Simulation summary

crystal; system; functional; remark; e²Qq/h of ¹¹⁵In [MHz]; η
bixbyite In2O3; Pd substituting for In, charge 0, spin 1/2, on the In site with 6 O at a mean 2.18 Å, about Ci symmetry, nucleus: In with 6 O at 2.14 to 2.24 Å, 3.35 Å from the atom with the most spin, mean of 2 alike, the higher in axial coupling's size of 2 such; hybrid DFT (HSE06); the sign means little, as η is near 1; -74.7; 0.95